Computed values

Task: estimate the r2SCAN+D3(BJ)-ATM+SOC result for a (100) slab of Sc5GeTe4 [I4/m] (thickness t = 9.1 Å).
Answer: electronic DOS in a window of about ±0.2 eV centered on the Fermi energy 0.615 states/eV per atom

Q: What does MACE-MPA-0 (machine-learned potential) give for BaAu2SiS2Se2 [P21212]?
A: The polycrystalline shear modulus in the Voigt-Reuss-Hill approximation is 5.42 GPa, the Hill Young's modulus EH is 14.65 GPa, the max. Γ phonon freq. (computed cell) is 467.4 cm-1, the Poisson's ratio νH in the Hill approximation is 0.351, the speed of sound (longitudinal, polycrystalline) is 2.002 km/s and the speed of sound (shear waves, polycrystal) is 0.960 km/s.

Q: What does vdW-DF3-opt2 give for neutral Va_{Ru} in Nb5Ru [P4/mmm] (supercell of 24 atoms)?
A: The electronic DOS in a window of about ±0.4 eV centered on the Fermi energy is 0.991 states/eV per atom.

Q: What does DFT (PBEsol) give for Rh6NiAl5 [Cmmm]?
A: The electronic DOS in a window of about ±0.4 eV centered on the Fermi energy is 0.537 states/eV per atom, the spin polarization near the Fermi level is -25.62 % and the maximum spin magnetic moment on a single atom is 0.538 μ_B.